Computed values

| compound | system | method | result |
|---|---|---|---|
| first intermediate in the aqueous cleavage of the Si-Si bond of Si(OH)2-Si on an edge of a ten-atom cage cut from silicon and capped with H, as on a (100) face (a cluster model of silicon) by F⁻ | 3 further explicit waters, etchant at 1 mol/L, associative path; at this point: adduct | B3LYP-D4/C-PCM | Si–Si_LG distance (LG: leaving group) 2.457 Å; length of the new Si-F bond 1.803 Å; ∠(new ligand–central atom–leaving group) 172 degrees |
| first intermediate in the aqueous cleavage of the Si-Si bond of SiF2-Si on an edge of a ten-atom cage cut from silicon and capped with H, as on a (100) face (a cluster model of silicon) by water | 3 further explicit waters, in pure water, associative path; at this point: adduct | B3LYP-D4/C-PCM | Si–Si_LG distance (LG: leaving group) 2.359 Å; length of the new Si-O bond 1.716 Å; ∠(new ligand–central atom–leaving group) 121 degrees |
| first transition state in the aqueous cleavage of the Si-Si bond of Si(SiH3)(OH)2-SiH3 (a cluster model of silicon) by HF | 3 further explicit waters, etchant at 1 mol/L, associative path; at this point: Si-F forms and 2 H transfers | B3LYP-D4/C-PCM | Si–Si_LG distance (LG: leaving group) 2.343 Å; imaginary frequency magnitude 202 cm-1; incipient Si–F bond length 2.181 Å; entering group–reaction centre–leaving group angle 79 degrees |
| second intermediate in the aqueous cleavage of the Si-Si bond of Si(OH)3-SiH3 (a cluster model of silicon) by OH⁻ | no further explicit waters, etchant at 1 mol/L, associative path; at this point: with the bond broken and a new group on the center | B3LYP-D4/C-PCM | Si–Si_LG distance (LG: leaving group) 4.123 Å |
| first transition state in the aqueous cleavage of the Si-Si bond of Si(SiH3)2(OH)-SiH3 (a cluster model of silicon) by HF2⁻ | 2 further explicit waters, etchant at 1 mol/L, associative path; at this point: Si-F forms and 2 H transfers | B3LYP-D4/C-PCM | Si–Si_LG distance (LG: leaving group) 2.358 Å; imaginary frequency magnitude 320 cm-1; incipient Si–F bond length 2.686 Å; entering group–reaction centre–leaving group angle 81 degrees |
| reactant complex of the gas-phase oxidative addition Ru(tmm)(CO)2 + Si2H6 → Ru(SiH3)2(tmm)(CO)2 | singlet; tmm: trimethylenemethane | ωB97X-D3(BJ) | distance between the two Si atoms of the breaking bond 2.32 Å; Mayer bond order of the breaking Si–Si bond 0.94; Ru–Si distance for the shorter bond formed in the reaction 2.50 Å; ruthenium–silicon Mayer bond order for the shorter bond formed during the reaction 0.54; Ru–Si distance for the longer bond formed in the reaction 3.87 Å; ruthenium–silicon Mayer bond order for the longer bond formed during the reaction 0.02 |
| the second transition state in the aqueous cleavage of the Si-Si bond of SiHF-Si on an edge of a ten-atom cage cut from silicon and capped with H, as on a (100) face (a cluster model of silicon) by water | 3 further explicit waters, in pure water, associative path; at this point: Si-Si breaks | B3LYP-D4/C-PCM | Si–Si_LG distance (LG: leaving group) 3.617 Å; imaginary frequency magnitude 56 cm-1 |
| gas-phase reaction Si(CH3)3(OCH3) + Si(OH)3(Si(OH)3) → Si(CH3)3(Si(OH)3) + Si(OH)3(OCH3) | second reactant: a molecular model of an oxygen vacancy, which is an Si-Si bond; surface modeled: silica | ωB97X-D3(BJ) | Si-Si distance (new bond in the first product) 2.32 Å; Si-Si Mayer bond order (new bond in the first product) 0.89; Hirshfeld charge of the reaction-site Si atom in the first product 0.29 e; length of the newly formed Si–O bond in the second product 1.63 Å; Mayer's bond order for the new silicon-oxygen bond in the second-listed product 1.20; Hirshfeld charge on Si in the second product 0.56 e |
| the first transition state in the aqueous cleavage of the Si-Si bond of SiH(OSiH3)2-SiH3 (a cluster model of silicon's native oxide) by HF | 3 further explicit waters, etchant at 1 mol/L, associative path; at this point: Si-F forms and 2 H transfers | B3LYP-D4/C-PCM | Si–Si_LG distance (LG: leaving group) 2.353 Å; imaginary frequency magnitude 515 cm-1; incipient Si–F bond length 1.935 Å; entering group–reaction centre–leaving group angle 83 degrees |
| the second transition state in the aqueous cleavage of the Si-Si bond of SiH(SiH3)2-SiH3 (a cluster model of silicon) by F⁻ with NH4⁺ | 3 further explicit waters, etchant at 1 mol/L, its parts already together, associative path; at this point: Si-O forms and Si-Si breaks | B3LYP-D4/C-PCM | Si–Si_LG distance (LG: leaving group) 4.101 Å; imaginary frequency magnitude 70 cm-1; incipient Si–O bond length 3.173 Å; entering group–reaction centre–leaving group angle 52 degrees |
| the first transition state in the aqueous oxidation of the Si-Si bond of SiH3-SiH3 (a cluster model of silicon) by H2O2 | 3 further explicit waters, etchant at 1 mol/L, multistep oxidation; at this point: Si-O forms and 2 H transfers | B3LYP-D4/C-PCM | Si–Si_LG distance (LG: leaving group) 2.346 Å; imaginary frequency magnitude 248 cm-1; incipient Si–O bond length 2.128 Å; entering group–reaction centre–leaving group angle 90 degrees |
| third transition state in the aqueous cleavage of the Si-Si bond of Si(GeH3)2(OH)-SiH3 (a cluster model of SiGe) by OH⁻ | 3 further explicit waters, etchant at 1 mol/L, associative path; at this point: H transfer | B3LYP-D4/C-PCM | Si–Si_LG distance (LG: leaving group) 3.987 Å; imaginary frequency magnitude 1030 cm-1 |
| second transition state in the aqueous cleavage of the Si-Si bond of Si(OH)2-Si on an edge of a ten-atom cage cut from silicon and capped with H, as on a (100) face (a cluster model of silicon) by OH⁻ | 3 further explicit waters, etchant at 1 mol/L, associative path; at this point: Si-Si breaks | B3LYP-D4/C-PCM | Si–Si_LG distance (LG: leaving group) 2.999 Å; imaginary frequency magnitude 65 cm-1 |
| fourth transition state in the aqueous cleavage of the Si-Si bond of SiH2-SiH2 in the ring SiH2(SiH2)4 (a cluster model of amorphous silicon) by F⁻ | 3 further explicit waters, etchant at 1 mol/L, associative path; at this point: H transfer | B3LYP-D4/C-PCM | Si–Si_LG distance (LG: leaving group) 4.209 Å; imaginary frequency magnitude 947 cm-1 |
| first transition state in the aqueous cleavage of the Si-Si bond of Si(OH)3-SiH3 (a cluster model of silicon) by F⁻ | 2 further explicit waters, etchant at 1 mol/L, associative path; at this point: Si-F forms | B3LYP-D4/C-PCM | Si–Si_LG distance (LG: leaving group) 2.328 Å; imaginary frequency magnitude 120 cm-1; incipient Si–F bond length 2.290 Å; entering group–reaction centre–leaving group angle 74 degrees |
| second intermediate in the aqueous oxidation of the Si-Si bond of Si(OH)3-SiH3 (a cluster model of silicon) by H2O2 with HCl | 3 further explicit waters, etchant at 1 mol/L, its parts already together, multistep oxidation; at this point: adduct | B3LYP-D4/C-PCM | Si–Si_LG distance (LG: leaving group) 2.350 Å |
| the third transition state in the aqueous cleavage of the Si-Si bond of SiH2(OH)-Si(SiH3)(GeH3)2 (a cluster model of SiGe) by HF2⁻ | 3 further explicit waters, etchant at 1 mol/L, associative path; at this point: H transfer | B3LYP-D4/C-PCM | Si–Si_LG distance (LG: leaving group) 4.109 Å; imaginary frequency magnitude 950 cm-1 |
| second intermediate in the aqueous cleavage of the Si-Si bond of SiH2(SiH3)-SiH3 (a cluster model of silicon) by F⁻ with NH4⁺ | 3 further explicit waters, etchant at 1 mol/L, its parts already together, associative path; at this point: with the bond broken and a new group on the center | B3LYP-D4/C-PCM | Si–Si_LG distance (LG: leaving group) 3.999 Å; length of the new Si-F bond 1.663 Å; ∠(new ligand–central atom–leaving group) 94 degrees |
| the first transition state in the aqueous cleavage of the Si-Si bond of Si(OH)-Si under the dimer of a nine-atom cage cut from Si(100) and capped with H (a cluster model of silicon) by F⁻ | 3 further explicit waters, etchant at 1 mol/L, associative path; at this point: Si-F forms | B3LYP-D4/C-PCM | Si–Si_LG distance (LG: leaving group) 2.418 Å; imaginary frequency magnitude 81 cm-1; incipient Si–F bond length 2.126 Å; entering group–reaction centre–leaving group angle 177 degrees |
| SiH2(OH)-SiH3(aq) | starting species, no attack yet on the dash-marked bond | B3LYP-D4/C-PCM | Si–Si_LG distance (LG: leaving group) 2.346 Å |
| gaseous Si(SiH3)2⁺ | doublet, cation of: bis(silyl)silicon | ωB97X-D3(BJ) | Si-Si distance (center to ligand) 2.365 Å; Si-Si-Si angle (at the central atom) 125 degrees |
| the first transition state in the aqueous cleavage of the Si-Si bond of Si(SiH3)(OH)F-SiH3 (a cluster model of silicon) by HF | 3 further explicit waters, etchant at 1 mol/L, associative path; at this point: Si-F forms and 2 H transfers | B3LYP-D4/C-PCM | Si–Si_LG distance (LG: leaving group) 2.347 Å; imaginary frequency magnitude 122 cm-1; incipient Si–F bond length 2.281 Å; entering group–reaction centre–leaving group angle 79 degrees |
| third transition state in the aqueous cleavage of the Si-Si bond of SiH3-SiH3 (a cluster model of silicon) by water (helped by ethylenediamine) | 3 further explicit waters, etchant at 1 mol/L, associative path; at this point: H transfer | B3LYP-D4/C-PCM | Si–Si_LG distance (LG: leaving group) 6.026 Å; imaginary frequency magnitude 511 cm-1 |
| second transition state in the aqueous cleavage of the Si-Si bond of SiH(SiH3)(OH)-SiH3 (a cluster model of silicon) by HF | 3 further explicit waters, etchant at 1 mol/L, associative path; at this point: Si-Si breaks and 2 H transfers | B3LYP-D4/C-PCM | Si–Si_LG distance (LG: leaving group) 3.514 Å; imaginary frequency magnitude 84 cm-1 |